Computed values

Li2MnFeO4 (I-4m2) / DFT (PBE) / volume: 9 Å³/atom
W (Im-3m), -3% biaxial strain in the (001) plane / EAM (force field) / energy relative to the unstrained cell: 50.75 meV/atom / mean in-plane stress, positive in tension: -17.00 GPa
Pt1 S2 Se2 Zr1, freestanding sheet, +3.2% biaxial strain in its plane / DFT (PBEsol) / hole mass (harmonic mean over directions): 0.686 m_e / energy relative to the unstrained cell: 18.45 meV/atom / mean in-plane stress, positive in tension: 2.467 N/m
orthorhombic Ba3 O9 Ti2 Zr1 (Pmm2), +2% uniaxial strain along [001], other dimensions held / r2SCAN meta-GGA (remark: doubtful) / hole mass (harmonic mean over directions): 1.400 m_e